[SevenNet-0 (machine-learned potential)] rock-salt ScSe (Fm-3m): total energy with respect to the P63/mmc structure = -21.28 meV atom⁻¹
[r²SCAN-L] Mo4SiGe (I422): volume per atom = 15.0 Å³/atom
[PET-OMAD-S (machine-learned potential)] Hf2WAl3 (R-3m), +1.5% [0001] uniaxial strain: wavenumber of the lowest-lying optical phonon at the Brillouin zone centre (negative if imaginary) = 91.29 1/cm
[HSE06] RbSc2Cl7 (Cmmm), (001) biaxial strain, ε = -3%: calculated band-gap energy = 3.83 eV
[r2SCAN] CsRbZn2Sb2 (P-3m1): average electron effective mass = 0.07 m_e
[PET-OMat-S (machine-learned potential)] Hf6Nb2CrIn3 (Cmmm): volume per atom = 20.6 Å³/atom
[r2SCAN] VMnFeSn (F-43m), in the TaMnFeSn lattice (remark: doubtful: the cells may be in different spin or electronic states, so their differences needn't come from the stated change; without LO-TO splitting): top zone-centre optical mode = 246 1/cm
[HISS] Li5AgCu4 (Cmmm): calculated band-gap energy = 0.00 eV
[LDA] MoNAs (Cmc21): volume per atom = 12.3 Å³/atom
[PBEsol] ZnTl2Se4 (I-4): incompressibility = 31 GPa
[PBEsol] CaCo2SiP (I4mm): electronic DOS in a window of about ±0.2 eV centered on the Fermi energy = 0.614 states/eV per atom, G_Hill = 92.03 GPa, VRH Young's modulus = 223.8 GPa, c11 = 251.7 GPa, c12 = 75.47 GPa, c13 = 84.92 GPa
[HSE06] Co2CuAl (Fm-3m): net spin moment = 0.90 μ_B/atom